Simulation summary

Calculations on the reaction MoO2(acac)* + H2 → MoHO2* + Hacac on amorphous MoO3 with 4.1 OH per nm² (a model of molybdenum's native oxide), carrying the product of O-H* + MoO2(acac)2 → O-MoO2(acac)* + Hacac (1.46 nm² cell) with optB88-vdW//r2SCAN+rVV10 (remark: not checked against measurements; one patch of a glass that a learned potential made; the precursor's own reaction is doubtful) yield a ΔE_r for non-interacting reactants going to non-interacting products of 2.25 eV.